optB88-vdW//rev-vdW-DF2 gives the reaction cyclo[CCHCHCHCHCH]* → CHCHCHCCHCH* on Ru(10-11) (remark: the same calculation in rev-vdW-DF2 missed its lab check) an activation energy from the adsorbed reactant of 1.12 eV. r2SCAN predicts that a regular Si-O bond near the interface of SiO2 on the polar faces of GaN (1.3 Å into the amorphous SiO2 from interface 1, the Ga face, (0001), of GaN against SiO2, total charge 0, reaction: Si-O + H2O → Si-OH + H-O) (remark: one path at one site in one model; an end point may not be fully relaxed; not checked against measurements) has a relative energy of the initial state (zero: separated neutral site and H2O gas molecule) of -1.48 eV. B3LYP-D4/C-PCM predicts that the aqueous cleavage of the Ti-O bond of Ti(OH)3-OTi(OH)3 (a cluster model of TiO2) by HO2⁻ (keeping its O-O bond) (3 further explicit waters, etchant at 1 mol/L, a path on which the metal first binds the new group) (remark: this method missed its lab check; the metal has fewer neighbors than in many solids, so may react far more easily than its film; the metal may hold too few waters; ωB97M-V's barriers on metals are below measured ones; forms with a further bridge, which can be much lower, were left out) has a Gibbs free energy at 25 °C of the upper point relative to the lower point (points taken from the ωB97M-V barrier) of 52.0 kJ mol⁻¹. ωB97M-V/SMD//B3LYP-D4 predicts that the aqueous cleavage of the Si-C bond of SiF-CH2 at a corner of the cage Si4(CH2)6, whose other corners bear H (a cluster model of SiC) by F⁻ (microsolvated by 3 extra waters, 1 mol/L etchant, associative route) (remark: this method missed its lab check) has a ΔG of the reactant complex vs. separated reactants (25 °C) of 35.8 kJ mol⁻¹, a Gibbs free energy of the first transition state (Si-F bond formation) relative to the separated reactants at 25 °C of 95.0 kJ mol⁻¹, a Gibbs energy of the addition intermediate at 25 °C measured from the isolated reactants of 90.5 kJ mol⁻¹, a free energy of the second transition state (Si–C bond breaking, 2 hydrogen transfers) with respect to the isolated reactants at 25 °C of 164.7 kJ mol⁻¹ and a G_rel of the product complex (25 °C, reference: infinitely separated reactants) of -28.7 kJ mol⁻¹. RPBE//rev-vdW-DF2 predicts that the reaction Ru(s) + O2(g) → RuO2(s) (remark: not checked against measurements) has a reaction energy (electronic) of -2.50 eV, a reaction free energy at 200 °C with each gas at 1 bar of -1.54 eV, a reaction free energy at 300 °C with each gas at 1 bar of -1.35 eV and a reaction free energy at 400 °C with each gas at 1 bar of -1.16 eV. r²SCAN+rVV10 predicts that a substrate-free ZrO2 film 6 cation layers thick, cut parallel to the (010) plane of the antipolar Pbca crystal (indexing cell 10.1 Å × 5.3 Å × 5.1 Å, H2O uptake of 5 per 51 Å² per side) (remark: not checked against measurements) has an energy above the monoclinic bulk (space group P21/c), with H2O referenced to the free molecule at 0 K of -51.8 meV per cation and a bulk energy difference ΔE, parent phase minus monoclinic (P21/c) phase of 21.0 meV per cation. r2SCAN predicts that an In atom (bonded to 6 O; 3.52 Å from the defect) at an O vacancy (charge 0; the missing O was bonded to 1 In, 1 Ga and 1 Zn; nearest metals Ga at 1.4 Å, Zn at 1.8 Å, In at 2.2 Å, Zn at 3.0 Å and In at 3.5 Å) in low-density a-InGaZnO4 (ρ = 5.24 g/cm³) (remark: not checked against measurements; a learned potential made the glass; with the core hole its sign may differ) has an initial-state In 1s binding energy relative to the average for indium in the defect-free film of -0.27 eV and an initial-state ΔBE(In 1s) vs. the same atom without the defect of -0.05 eV. HSE06 predicts that a pair made of O incorporated on the N sublattice and Si on the N site (O(N)–Si(N)) in β-silicon nitride (most favourable atomic arrangement for each defect charge) (remark: it may have changed its form; not checked against measurements) has a change in defect formation energy at +2% biaxial strain in the (001) plane for charge state 0 of -657 meV. scalar-relativistic r²SCAN gives a pair of neutral Ge and I atoms in vacuum (classical trajectories on the repulsive branch of the lowest potential curve found, I impinging on stationary Ge, laboratory impact energy) (remark: not checked against measurements) a nuclear stopping cross-section Sn(E) at E = 275 eV of 618 eV Å², a nuclear stopping cross-section Sn(E) at E = 824 eV of 1160 eV Å², a nuclear stopping cross-section Sn(E) at E = 2747 eV of 2150 eV Å² and a nuclear stopping cross-section Sn(E) at E = 8242 eV of 3370 eV Å². r²SCAN+rVV10 predicts that SiMe3(NHSiMe3) adsorbed on hydroxylated rutile SnO2(110), with 4.7 terminal OH and 4.7 bridging OH per nm² (molecular adsorbate, areal density 0.78 nm⁻²) has a shortest O-H···N hydrogen bond length, from surface H to acceptor N of 1.93 Å and a largest Δr(Si–N) upon adsorption of 0.020 Å. r²SCAN-D4//ωB97X-D3(BJ) predicts that gas-phase dissociative attachment (e + PtCl(CO) → CO + PtCl⁻) (remark: not checked against measurements) has a thermochemical threshold at 0 K of 0.73 eV. ωB97M-V//ωB97X-D3(BJ) predicts that gaseous RhCl2 (name: rhodium dichloride) (remark: not checked against measurements; a ground state's spin is unsure) has an IP_ad of 10.34 eV. HSE06 predicts that oxygen-vacancy–sulfur complex near the interface of an amorphous Al2O3 film on amorphous In3GaZn2O8 (depth in a-Al2O3 = 0.4 Å, relative to interface 1) (remark: one site in one model; a lower structure may be missing; not checked against measurements) has a sulfur binding energy (positive when bound, relative to the free atom) for a charge-conserving reaction at q = +2 of 0.83 eV and a S binding energy with EF at the conduction band edge of a-In3GaZn2O8 (free-atom reference, positive = bound) of 1.88 eV. rev-vdW-DF2//r²SCAN+rVV10 gives the reaction O-AlMe(OiPr)* + H2O → O-Al(OH)(OiPr)* + CH4 (co-reactant's ligand exchange; following O-H* + AlMe2(OiPr) → O-AlMe(OiPr)* + CH4; the grafted Al is bonded to one O and one OH of the surface) on α-cristobalite SiO2(101) with 4.9 single silanols per nm² (1.63 nm² cell) (remark: not checked against measurements) an adsorption energy of the reactant before it reacts (negative values mean binding) of -0.85 eV, a ΔE_rxn from the separated reactants to the separated products of -1.40 eV, an energy of the adsorbed products relative to the separated reactants, before desorption of -1.53 eV and an energy cost of desorbing the gaseous product from the surface of 0.14 eV. a collision-limit estimate on CCSD(T)//PBE0-D3(BJ) gives the gas-phase reaction Fe(vtms)(CO)4 → Fe(vtms)(CO)3 + CO (vtms: vinyltrimethylsilane) (remark: not checked against measurements; a ground state's spin is unsure; a large T1 diagnostic) a log10 of the upper-bound first-order rate constant (s⁻¹) in the high-pressure limit at 200 °C of 4.1, a log10 of the upper-bound first-order rate constant (s⁻¹) in the high-pressure limit at 300 °C of 6.5 and a log10 of the upper-bound first-order rate constant (s⁻¹) in the high-pressure limit at 400 °C of 8.1. r2SCAN predicts that aluminum in Fm-3m ((110) biaxial tension, equal in-plane strains, zero out-of-plane normal stress) has an effective elastic constant of the slowest sound wave at a biaxial strain of 8% of 15.4 GPa and an effective elastic constant of the slowest sound wave at a biaxial strain of 12% of 4.4 GPa. rev-vdW-DF2 with HSE06 band edges gives Ga on Li's site in ferroelectric LiNbO3 in R3c (with the pure elements as reservoirs) (remark: not checked against measurements) a midgap formation energy of -0.12 eV and a q minimizing the formation energy E_f(q) at EF = Eg/2 above the VBM of 2 e. scalar-relativistic CCSD(T) predicts that an isolated pair of neutral N and Kr atoms (lowest electronic state found, relative to the separate atoms) (remark: not checked against measurements) has a pair potential V(r) at r = 2.8 Å of 0.141 eV, a pair potential V(r) at r = 3 Å of 0.060 eV and a pair potential V(r) at r = 3.25 Å of 0.017 eV. transition-state theory on rev-vdW-DF2//r²SCAN+rVV10 gives imidazole adsorbed on clean W(110) (A = 1.13 nm², P = 10 Pa) (remark: this method missed its lab check on desorption) a log10 of the equilibrium site occupancy (fraction of sites) by the intact molecule at 250 °C, neglecting reactions of 0.0. HSE06 on r²SCAN geometries predicts that an In atom (bonded to 6 O at 2.08 to 2.29 Å) in amorphous In-Ga oxide (In:Ga = 2:1) (defect-free, quenched sample 2) (remark: such values missed their lab check, which had only other elements; a learned potential made the glass) has a ¹¹⁵In NMR quadrupolar coupling parameter C_Q of 209 MHz. HSE06 gives Ni incorporated on the C sublattice (Ni(C)) in beta-silicon carbide (remark: this method missed its lab check) a highest thermodynamically stable charge state of 2 e and a lowest stable net charge of 0.00 e. HSE06 on r²SCAN geometries predicts that an In atom (bonded to 5 O; 3.63 Å from the defect) at interstitial H (charge -1; as a hydroxyl; nearest metals Ga at 2.5 Å, Zn at 2.8 Å, In at 2.9 Å, Ga at 3.0 Å and Zn at 3.3 Å) in a-In–Ga–Zn–O with cation ratio In:Ga:Zn = 1:1:2 (remark: such values missed their lab check, which had only other elements; a learned potential made the glass; metals trap two of the electrons, and in HSE06 such forms are almost never as stable as charge +1; includes a lasting rearrangement of the glass) has a ¹¹⁵In NMR quadrupolar coupling parameter C_Q of 389 MHz. r2SCAN predicts that an O atom (bonded to 1 In, 2 Ga and 1 Zn; 2.72 Å from the defect) at an O vacancy holding one H (charge -1; as H on metal; the missing O was bonded to 1 In and 2 Ga; nearest metals Ga at 1.6 Å, Ga at 2.2 Å, In at 2.5 Å, Ga at 2.7 Å and Ga at 3.5 Å) in amorphous In-Ga-Zn oxide (In:Ga:Zn = 2:3:1) (remark: not checked against measurements; a learned potential made the glass; it may ionize in a larger cell; metals trap two of the electrons, and in HSE06 such forms are almost never as stable as charge +1; without the cell's charged background, about 0.2 eV higher per unit of positive charge; with the core hole its sign may differ) has an initial-state O 1s binding energy relative to the average for oxygen in the defect-free film of 0.46 eV and an initial-state ΔBE(O 1s) vs. the same atom without the defect of 0.05 eV. transition-state theory on r²SCAN+rVV10 (no better than guessing on published processes) gives the initial uptake of tetrakis(dimethylamido)hafnium after the inhibitor trimethoxy(propyl)silane (100 Pa; a full layer wherever it stays) on TiN(111), with a full layer of O in the places of the next N, and H on one O in three versus amorphous HfO2 with 6.7 OH per nm² (precursor at 10 Pa) (remark: this method missed its lab check on sticking probabilities; first steps on ideal surfaces, not a film's selectivity; one patch of a glass that a learned potential made; the limits are for a further step that takes 1 s or no time; this approach missed its lab check on selectivity; uptake on oxidised TiN may be too high) a lower-bound estimate of the decadic logarithm of the uptake-rate ratio of oxidised TiN to HfO2 at 150 °C of -15.0 and a log10 of the oxidized-TiN/HfO2 uptake rate ratio, upper limit, at 150 °C of -3.2. r²SCAN+rVV10 predicts that La-doped wurtzite AlN with La on 8.33% of cation sites ((0001) thin film, in-plane biaxial strain -2%, one Al44La4N48 quasirandom supercell, homogeneous ferroelectric switching along the path through the planar h-BN-like configuration) has a transition-state volume per cation of 21.96 Å3, a transition-state c/a ratio of 1.676 and a theoretical bandgap energy (at the transition state) of 2.88 eV. r²SCAN-D4//ωB97X-D3(BJ) predicts that MoF6 + SiH2I2 → MoF5I + SiH2FI (gas-phase ligand exchange) (remark: not checked against measurements) has a molar reaction enthalpy ΔrH at T = 298 K of -19.2 kJ mol⁻¹. harmonic transition-state theory on rev-vdW-DF2 gives CCCC(ads) → 2 C2(ads) on Mo3Si(110) with Si termination (remark: this method missed its lab check on barriers) a log10(kf/s⁻¹) at 200 °C of 2.7, a log10(kf/s⁻¹) at 300 °C of 4.6, a log10(kf/s⁻¹) at 400 °C of 5.9 and a log₁₀(k_−1/s⁻¹), reverse step, per site with θ = 1 for each reacting adsorbate, T = 300 °C of 3.0. RPBE gives indium(III) antimonide in F-43m ([111] tensile deformation with full transverse and shear relaxation) (remark: not checked against measurements) a nominal tensile strain at the stress maximum of 15 %. ωB97M-V//ωB97X-D3(BJ) gives the gas-phase ion-pair formation e⁻ + BMe2(OSiH3) → BMe2⁺ + SiH3O⁻ + e⁻ (remark: not checked against measurements) a thermochemical threshold at 0 K of 9.15 eV. harmonic transition-state theory on RPBE//rev-vdW-DF2 gives surface-mediated loss of the CH3N(CH3)CH2CHN(CH3)CH3 ligand, Ni(CH3N(CH3)CH2CHN(CH3)CH3)* → Ni* + CH3N(CH3)CH2CHN(CH3)CH3*, on Al/Ni-terminated NiAl(110) (remark: the saddle has no imaginary mode on a rigid slab; DFT didn't follow the whole path) a log10(kf/s⁻¹) at 200 °C of -3.8, a log10(kf/s⁻¹) at 300 °C of -1.0, a log10(kf/s⁻¹) at 400 °C of 0.9 and a log₁₀(k_−1/s⁻¹), reverse step, per site with θ = 1 for each reacting adsorbate, T = 300 °C of 6.2. r²SCAN molecular dynamics gives a recoiling Si atom in Si in Fd-3m (bonded to 4 Si, 144-atom cell at 0 K, kicked along [0.03 -1 0.37], 43° from pointing at a bonded neighbour, on a line that passes 1.2 Å from the Si atom 4.3 Å ahead, one trajectory after a recoil of 15.7 eV) an instantaneous KE of the primary recoil (t = 3.26 fs) of 14.94 eV, an instantaneous KE of the primary recoil (t = 5.51 fs) of 13.67 eV, an instantaneous KE of the primary recoil (t = 7.86 fs) of 12.00 eV, an instantaneous KE of the primary recoil (t = 11.73 fs) of 9.65 eV, an instantaneous KE of the primary recoil (t = 17.46 fs) of 8.18 eV and an instantaneous KE of the primary recoil (t = 25.22 fs) of 6.74 eV. PBE0-D3(BJ) predicts that the gas-phase reaction Zr(vinyl)Cl3 → ZrHCl3 + C2H2 has an absolute value of the TS imaginary frequency of 54 cm-1, a dTS(C-H), breaking bond of 2.147 Å, a dTS(Zr-C), breaking bond of 2.589 Å and a TS Zr-H bond distance (bond being made) of 1.835 Å.